Simulation summary

Ag2Al3C [P-3m1] by r2SCAN → heat of formation 0.00 eV atom⁻¹
Fe6Ge2P [P-62m] by r2SCAN → heat of formation -0.11 eV atom⁻¹
Al2MnPt2Zn2 [R-3m] by r2SCAN → heat of formation -0.71 eV atom⁻¹
BHf2Te2 [P-3m1], spin-paired calculation by r2SCAN+rVV10 → heat of formation -0.78 eV atom⁻¹
K8HC13O(OH)7 [P-1] by r2SCAN+rVV10 → heat of formation -0.91 eV atom⁻¹
InRbSeTe [R3m] by r2SCAN+rVV10 → heat of formation -0.88 eV atom⁻¹
Ca4SnSe2S3 [R-3m] by r2SCAN → heat of formation -1.99 eV atom⁻¹
OsW [Pmma] by r2SCAN → heat of formation 0.12 eV atom⁻¹
Ge3N4 [R3c] by r2SCAN → heat of formation -0.10 eV atom⁻¹ [expt.: Ge3N4 (phase not stated): formation enthalpy = -67 kJ/mol (298 K)]
Li2Mg2O3 [R-3m] by r2SCAN → heat of formation -2.54 eV atom⁻¹
CuLaOTe [P4/nmm] by r2SCAN → heat of formation -2.08 eV atom⁻¹
Br2Cl6HfI4Mo6S14 [C2] by r2SCAN+D4 → heat of formation -0.91 eV atom⁻¹